At the r2SCAN level, neutral Fe_Ni in FeNiP (P-62m, hexagonal) (supercell of 27 atoms) shows a D(E) averaged from about 0.4 eV below to about 0.4 eV above EF of 0.591 states/eV per atom, a spin polarization ratio near the Fermi energy of -33.67 %, a total spin moment per cell of 16.87 Bohr magnetons and a maximum site-projected spin moment of 2.069 Bohr magnetons.
At the PBE+D3 level, a neutral C interstitial in In3Te4 (Fd-3m) (28-atom cell) (remark: doubtful: the cells may differ in a second way, such as a distortion that only some of them made, so their differences needn't come from the stated change) shows a D(E) averaged from about 0.4 eV below to about 0.4 eV above EF of 0.252 states/eV per atom.
At the PBEsol level, Cu substituting for Ni in Ni2B (I4/mcm) (1 in 16) shows a D(E) averaged from about 0.4 eV below to about 0.4 eV above EF of 0.571 states/eV per atom.
According to LDA, SnSi2CGe2 (P1, triclinic) has a D(E) averaged from about 0.4 eV below to about 0.4 eV above EF of 0.150 states/eV per atom.
At the PBE level, neutral O_i in SnIrO4 (I4_1md, tetragonal) (supercell of 24 atoms) shows a D(E) averaged from about 0.4 eV below to about 0.4 eV above EF of 0.377 states/eV per atom.
According to PBEsol, Cd_Cu in CuSrH3 (Pm-3m, cubic) (site fraction 1/8) has a D(E) averaged from about 0.4 eV below to about 0.4 eV above EF of 0.063 states/eV per atom.
According to r2SCAN, TiVO4 (Pnc2, orthorhombic) has a D(E) averaged from about 0.4 eV below to about 0.4 eV above EF of 0.256 states/eV per atom, a spin polarization ratio near the Fermi energy of 99.71 % and a maximum site-projected spin moment of 1.021 Bohr magnetons.
At the PBEsol level, neutral V_Hf in HfMoN2 (P3m1, trigonal) (supercell of 36 atoms) shows a D(E) averaged from about 0.4 eV below to about 0.4 eV above EF of 0.500 states/eV per atom.
According to LDA, the (11-20) face of nickeline (NiAs) (P6_3/mmc, hexagonal) (film 5.4 angstroms in thickness) has a D(E) averaged from about 0.4 eV below to about 0.4 eV above EF of 0.643 states/eV per atom.
According to optB86b-vdW, B substituting for C (next to 5 Hf and 1 Ti) in Hf2TiC3 (I4/mmm) (1 in 15) has a D(E) averaged from about 0.4 eV below to about 0.4 eV above EF of 0.183 states/eV per atom.
At the PBEsol level, Al_Cu in CuCr2Se4 (I4_1/amd, tetragonal) (site fraction 1/4) shows a D(E) averaged from about 0.4 eV below to about 0.4 eV above EF of 0.254 states/eV per atom, a spin polarization ratio near the Fermi energy of 73.08 %, a total spin moment per cell of 22.09 Bohr magnetons and a maximum site-projected spin moment of 2.690 Bohr magnetons.
According to r2SCAN+rVV10, a neutral B-on-P antisite (3-fold site) in InBP2 (P3m1) (36-atom cell) has a D(E) averaged from about 0.4 eV below to about 0.4 eV above EF of 0.129 states/eV per atom.
According to PBEsol, Bi_Si (site 2 of 2) in SnSi2Ge3 (P3m1, trigonal) (site fraction 1/8) has a D(E) averaged from about 0.4 eV below to about 0.4 eV above EF of 0.158 states/eV per atom.
According to r2SCAN+D3(BJ), neutral V_H in cubic LaH2 (supercell of 48 atoms) has a D(E) averaged from about 0.4 eV below to about 0.4 eV above EF of 0.333 states/eV per atom.
At the PBEsol level, In_Si in Mn2CdSi (P4/mmm, tetragonal) (25% In doping) shows a D(E) averaged from about 0.4 eV below to about 0.4 eV above EF of 0.670 states/eV per atom, a spin polarization ratio near the Fermi energy of -39.18 %, a total spin moment per cell of 18.7 Bohr magnetons and a maximum site-projected spin moment of 2.353 Bohr magnetons.
According to PBE, neutral V_O in rutile-type RuO2 (supercell of 24 atoms) has a D(E) averaged from about 0.4 eV below to about 0.4 eV above EF of 0.726 states/eV per atom.